{"compound": "non-crystalline In–Ga–Zn oxide with [In]:[Ga]:[Zn] = 1:3:6", "system": "In atom (bonded to 5 O; 3.44 Å from the defect) at an O vacancy holding two H (charge +2; as one H on metal and a hydroxyl; the missing O was bonded to 1 Ga and 3 Zn; nearest metals Ga at 1.6 Å, Zn at 2.1 Å, Zn at 2.1 Å, Zn at 2.6 Å and In at 3.4 Å)", "method": "HSE06 on r²SCAN geometries", "remark": "such values missed their lab check, which had only other elements; a learned potential made the glass", "¹¹⁵In quadrupolar coupling constant C_Q [MHz]": 159}
{"compound": "non-crystalline In–Ga–Zn oxide with [In]:[Ga]:[Zn] = 2:1:3", "system": "In atom (bonded to 6 O; to 5 O without the defect; 3.88 Å from the defect) at interstitial H (charge -1; as H on metal; nearest metals Zn at 1.7 Å, Zn at 1.7 Å, Zn at 2.5 Å, Zn at 2.7 Å and In at 3.0 Å)", "method": "HSE06 on r²SCAN geometries", "remark": "such values missed their lab check, which had only other elements; a learned potential made the glass; usually not the lowest form at this charge; includes a lasting rearrangement of the glass; the sign means little, as η is near 1", "¹¹⁵In quadrupolar coupling constant C_Q [MHz]": -166}
{"compound": "amorphous In-Zn-O with In:Zn = 2:1", "system": "In atom (bonded to 6 O at 2.07 to 2.34 Å), no defects, quench #6", "method": "r2SCAN", "remark": "such values missed their lab check, which had only other elements; a learned potential made the glass", "¹¹⁵In quadrupolar coupling constant C_Q [MHz]": -243, "electric-field-gradient (EFG) asymmetry η": 0.77}
{"compound": "amorphous In-Ga-Zn oxide (In:Ga:Zn = 3:1:1)", "system": "In atom (bonded to 5 O at 2.09 to 2.17 Å) (the lower in coupling of 2 such), defect-free, quenched sample 8", "method": "r2SCAN", "remark": "such values missed their lab check, which had only other elements; a learned potential made the glass", "¹¹⁵In quadrupolar coupling constant C_Q [MHz]": 138, "electric-field-gradient (EFG) asymmetry η": 0.60}
{"compound": "amorphous In-Ga-Zn oxide (In:Ga:Zn = 1:2:1)", "system": "In atom (bonded to 6 O; 3.69 Å from the defect) at interstitial H (charge -1; as H on metal; nearest metals Ga at 1.6 Å, Zn at 2.2 Å, Zn at 2.6 Å, Ga at 3.1 Å and Ga at 3.2 Å)", "method": "r2SCAN", "remark": "such values missed their lab check, which had only other elements; a learned potential made the glass; usually not the lowest form at this charge; includes a lasting rearrangement of the glass", "¹¹⁵In quadrupolar coupling constant C_Q [MHz]": -103, "electric-field-gradient (EFG) asymmetry η": 0.85}
{"compound": "non-crystalline In–Ga–Zn oxide with [In]:[Ga]:[Zn] = 3:2:1", "system": "In atom (bonded to 6 O; 3.97 Å from the defect) at an O vacancy (charge 0; the missing O was bonded to 1 In and 2 Ga; nearest metals In at 1.7 Å, Ga at 1.8 Å, Ga at 2.6 Å, Ga at 3.1 Å and In at 3.8 Å)", "method": "r2SCAN", "remark": "such values missed their lab check, which had only other elements; a learned potential made the glass", "¹¹⁵In quadrupolar coupling constant C_Q [MHz]": -131, "electric-field-gradient (EFG) asymmetry η": 0.89}
{"compound": "amorphous In2O3", "system": "In atom (bonded to 5 O at 2.06 to 2.41 Å), defect-free, quenched sample 6", "method": "HSE06 on r²SCAN geometries", "remark": "such values missed their lab check, which had only other elements; a learned potential made the glass", "¹¹⁵In quadrupolar coupling constant C_Q [MHz]": 241}
{"compound": "non-crystalline In–Ga–Zn oxide with [In]:[Ga]:[Zn] = 1:1:2", "system": "In atom (bonded to 6 O; 2.76 Å from the defect) at an O vacancy holding two H (charge +2; as one H on metal and a hydroxyl; the missing O was bonded to 1 Ga and 2 Zn; nearest metals Ga at 1.9 Å, Zn at 2.0 Å, Zn at 2.5 Å, Ga at 3.3 Å and Zn at 3.4 Å)", "method": "LAK on r²SCAN geometries", "remark": "such values missed their lab check, which had only other elements; a learned potential made the glass", "¹¹⁵In quadrupolar coupling constant C_Q [MHz]": -90}
{"compound": "amorphous In-Zn-O with In:Zn = 5:1", "system": "In atom (bonded to 5 O; 3.83 Å from the defect) at an O vacancy holding one H (charge +1; as H on metal; the missing O was bonded to 4 In; nearest metals In at 2.0 Å, In at 2.3 Å, In at 2.5 Å, In at 2.9 Å and Zn at 3.4 Å)", "method": "LAK on r²SCAN geometries", "remark": "such values missed their lab check, which had only other elements; a learned potential made the glass", "¹¹⁵In quadrupolar coupling constant C_Q [MHz]": -277}
{"compound": "non-crystalline In–Ga–Zn oxide with [In]:[Ga]:[Zn] = 2:1:1", "system": "In atom (neighbours O at 2.12, 2.14, 2.15, 2.26 and 2.29 Å; H at 1.87 Å; nearest metal Zn at 2.86 Å; 1.87 Å from the defect) at an O vacancy holding one H (charge -1; as H on metal; the missing O was bonded to 3 In and 1 Zn; nearest metals In at 1.8 Å, In at 2.1 Å, Zn at 2.2 Å, In at 2.3 Å and Ga at 3.2 Å)", "method": "r2SCAN", "remark": "such values missed their lab check, which had only other elements; a learned potential made the glass; it may ionize in a larger cell; metals trap two of the electrons, and in HSE06 such forms are almost never as stable as charge +1", "¹¹⁵In quadrupolar coupling constant C_Q [MHz]": 211, "electric-field-gradient (EFG) asymmetry η": 0.23}
{"compound": "amorphous In-Ga-O with In:Ga = 3:1", "system": "In atom (bonded to 5 O; to 6 O without the defect; 3.42 Å from the defect) at an O vacancy (charge +2; the missing O was bonded to 2 In and 1 Ga; nearest metals In at 2.3 Å, Ga at 2.3 Å, In at 2.4 Å, Ga at 3.2 Å and In at 3.4 Å)", "method": "r2SCAN", "remark": "such values missed their lab check, which had only other elements; a learned potential made the glass; includes a lasting rearrangement of the glass", "¹¹⁵In quadrupolar coupling constant C_Q [MHz]": -252, "electric-field-gradient (EFG) asymmetry η": 0.38}
{"compound": "non-crystalline In–Ga–Zn oxide with [In]:[Ga]:[Zn] = 2:1:2", "system": "In atom (bonded to 6 O; to 7 O without the defect; 3.72 Å from the defect) at interstitial H (charge +1; as a hydroxyl; nearest metals Zn at 2.5 Å, Zn at 2.6 Å, In at 2.8 Å, In at 2.8 Å and In at 3.2 Å)", "method": "LAK on r²SCAN geometries", "remark": "such values missed their lab check, which had only other elements; a learned potential made the glass; includes a lasting rearrangement of the glass; the sign means little, as η is near 1", "¹¹⁵In quadrupolar coupling constant C_Q [MHz]": 223}
{"compound": "amorphous In-Ga-Zn oxide (In:Ga:Zn = 2:3:1)", "system": "In atom (bonded to 6 O; 3.57 Å from the defect) at interstitial H (charge -1; as H on metal; nearest metals Ga at 1.5 Å, Ga at 2.5 Å, Ga at 2.7 Å, In at 2.9 Å and In at 3.2 Å)", "method": "LAK on r²SCAN geometries", "remark": "such values missed their lab check, which had only other elements; a learned potential made the glass; usually not the lowest form at this charge", "¹¹⁵In quadrupolar coupling constant C_Q [MHz]": -137}
{"compound": "amorphous In-Ga-Zn oxide (In:Ga:Zn = 5:1:6)", "system": "In atom (with a share of the trapped electrons; neighbours O at 2.10, 2.13, 2.22 and 2.27 Å; nearest metal Zn at 2.84 Å; 2.43 Å from the defect) at an O vacancy holding one H (charge -1; as H on metal; the missing O was bonded to 1 In and 2 Zn; nearest metals Zn at 1.9 Å, Zn at 2.0 Å, In at 2.4 Å, In at 2.7 Å and Zn at 2.8 Å)", "method": "HSE06 on r²SCAN geometries", "remark": "such values missed their lab check, which had only other elements; a learned potential made the glass; metals trap two of the electrons, and in HSE06 such forms are almost never as stable as charge +1", "¹¹⁵In quadrupolar coupling constant C_Q [MHz]": 209, "electric-field-gradient (EFG) asymmetry η": 0.41}
{"compound": "non-crystalline In–Ga–Zn oxide with [In]:[Ga]:[Zn] = 3:1:2", "system": "In atom (with a share of the trapped electrons; neighbours O at 2.08, 2.14, 2.19, 2.29 and 2.43 Å; nearest metal Ga at 2.85 Å; 2.31 Å from the defect) at an O vacancy (charge 0; the missing O was bonded to 3 In and 1 Ga; nearest metals In at 1.5 Å, Ga at 1.8 Å, In at 2.3 Å, In at 2.4 Å and Zn at 3.0 Å)", "method": "LAK on r²SCAN geometries", "remark": "such values missed their lab check, which had only other elements; a learned potential made the glass; it may ionize in a larger cell", "¹¹⁵In quadrupolar coupling constant C_Q [MHz]": 245, "electric-field-gradient (EFG) asymmetry η": 0.44}
{"compound": "non-crystalline In–Ga–Zn oxide with [In]:[Ga]:[Zn] = 1:4:1", "system": "In atom (bonded to 5 O and 1 H; to 6 O without the defect; 1.87 Å from the defect) at interstitial H (charge -1; as H on metal; nearest metals Ga at 1.8 Å, In at 1.9 Å, Ga at 2.2 Å, Ga at 3.2 Å and Ga at 3.3 Å)", "method": "HSE06 on r²SCAN geometries", "remark": "such values missed their lab check, which had only other elements; a learned potential made the glass; usually not the lowest form at this charge; includes a lasting rearrangement of the glass", "¹¹⁵In quadrupolar coupling constant C_Q [MHz]": -168}
{"compound": "InGaZnO₄ in the amorphous state", "system": "In atom (bonded to 5 O and 1 H; to 6 O without the defect; 1.83 Å from the defect) at an O vacancy holding one H (charge -1; as H on metal; the missing O was bonded to 3 In and 1 Zn; nearest metals In at 2.1 Å, In at 2.1 Å, In at 2.4 Å, Zn at 2.4 Å and Zn at 3.0 Å)", "method": "LAK on r²SCAN geometries", "remark": "such values missed their lab check, which had only other elements; a learned potential made the glass; it may ionize in a larger cell; metals trap two of the electrons, and in HSE06 such forms are almost never as stable as charge +1", "¹¹⁵In quadrupolar coupling constant C_Q [MHz]": -281}
{"compound": "amorphous In-Zn-O with In:Zn = 1:5", "system": "In atom (bonded to 5 O; to 6 O without the defect; 2.42 Å from the defect) at an O vacancy (charge +2; the missing O was bonded to 2 In and 2 Zn; nearest metals In at 2.2 Å, Zn at 2.2 Å, In at 2.4 Å, Zn at 2.5 Å and Zn at 3.2 Å)", "method": "HSE06 on r²SCAN geometries", "remark": "such values missed their lab check, which had only other elements; a learned potential made the glass; the structure isn't a minimum in HSE06", "¹¹⁵In quadrupolar coupling constant C_Q [MHz]": 170}
{"compound": "amorphous In-Ga-O with In:Ga = 1:5", "system": "In atom (bonded to 6 O; 3.95 Å from the defect) at an O vacancy (charge +2; the missing O was bonded to 3 Ga; nearest metals Ga at 1.6 Å, Ga at 2.0 Å, Ga at 2.1 Å, In at 2.9 Å and Ga at 3.6 Å)", "method": "LAK on r²SCAN geometries", "remark": "such values missed their lab check, which had only other elements; a learned potential made the glass", "¹¹⁵In quadrupolar coupling constant C_Q [MHz]": 206}
{"compound": "non-crystalline In–Ga–Zn oxide with [In]:[Ga]:[Zn] = 4:1:1", "system": "In atom (bonded to 4 O and 1 H; to 6 O without the defect; 2.22 Å from the defect) at an O vacancy holding two H (charge 0; as two H on metals; the missing O was bonded to 4 In; nearest metals In at 2.1 Å, In at 2.2 Å, In at 2.3 Å, In at 2.4 Å and Ga at 3.2 Å)", "method": "HSE06 on r²SCAN geometries", "remark": "such values missed their lab check, which had only other elements; a learned potential made the glass", "¹¹⁵In quadrupolar coupling constant C_Q [MHz]": -254}
{"compound": "non-crystalline In–Ga–Zn oxide with [In]:[Ga]:[Zn] = 5:1:3", "system": "In atom (bonded to 5 O at 2.08 to 2.32 Å) (the lower in coupling of 2 such), no defects, quench #6", "method": "r2SCAN", "remark": "such values missed their lab check, which had only other elements; a learned potential made the glass", "¹¹⁵In quadrupolar coupling constant C_Q [MHz]": 231, "electric-field-gradient (EFG) asymmetry η": 0.88}
{"compound": "amorphous In-Ga-Zn oxide (In:Ga:Zn = 4:2:3)", "system": "In atom (bonded to 5 O; 3.58 Å from the defect) at an O vacancy (charge 0; the missing O was bonded to 2 In and 2 Zn; nearest metals Zn at 1.8 Å, In at 1.9 Å, Zn at 2.1 Å, In at 2.4 Å and Ga at 3.4 Å)", "method": "LAK on r²SCAN geometries", "remark": "such values missed their lab check, which had only other elements; a learned potential made the glass", "¹¹⁵In quadrupolar coupling constant C_Q [MHz]": 159}
{"compound": "amorphous In-Zn-O with In:Zn = 1:2", "system": "In atom (bonded to 5 O; to 4 O without the defect; 3.46 Å from the defect) at interstitial H (charge +1; as a hydroxyl; nearest metals Zn at 2.3 Å, Zn at 2.4 Å, Zn at 2.5 Å, In at 2.6 Å and Zn at 2.7 Å)", "method": "HSE06 on r²SCAN geometries", "remark": "such values missed their lab check, which had only other elements; a learned potential made the glass; includes a lasting rearrangement of the glass", "¹¹⁵In quadrupolar coupling constant C_Q [MHz]": -318}
{"compound": "amorphous In-Zn-O with In:Zn = 1:1", "system": "In atom (bonded to 6 O; 3.43 Å from the defect) at interstitial H (charge +1; as a hydroxyl; nearest metals Zn at 2.5 Å, In at 2.6 Å, In at 2.6 Å, In at 2.7 Å and In at 3.1 Å)", "method": "LAK on r²SCAN geometries", "remark": "such values missed their lab check, which had only other elements; a learned potential made the glass; includes a lasting rearrangement of the glass", "¹¹⁵In quadrupolar coupling constant C_Q [MHz]": 173}